{"formula": "Be2MgS2Se2Zn", "sg": "#3", "xc": "r2SCAN meta-GGA", "E_f [eV/atom]": -1.09}
{"formula": "K2SiP2", "sg": "Ibam", "xc": "DFT-LDA", "remark": "doubtful: it includes the strain energy of another functional's geometry", "E_f [eV/atom]": -0.52}
{"formula": "KNa2P", "sg": "#225", "xc": "DFT-LDA", "remark": "doubtful: it includes the strain energy of another functional's geometry", "E_f [eV/atom]": -0.38}
{"formula": "yttrium sesquisulfide", "sg": "#164", "xc": "rVV10", "E_f [eV/atom]": -2.18, "measured": "Y2S3 (P21/m): formation enthalpy = -1180 kJ/mol, or -2.446 eV/atom (298 K)"}
{"formula": "MoNiSi3Zr", "sg": "#38", "xc": "r2SCAN+rVV10", "remark": "doubtful: it includes the strain energy of another functional's geometry", "E_f [eV/atom]": -0.45}
{"formula": "As2BaCoRh", "sg": "#119", "xc": "WC", "E_f [eV/atom]": -0.68}
{"formula": "GaInSe3TeZn", "sg": "#1", "xc": "SOGGA", "remark": "doubtful: it includes the strain energy of another functional's geometry", "E_f [eV/atom]": -0.47}
{"formula": "Ge9Si", "sg": "#160", "xc": "DFT (PBEsol)", "E_f [eV/atom]": 0.01}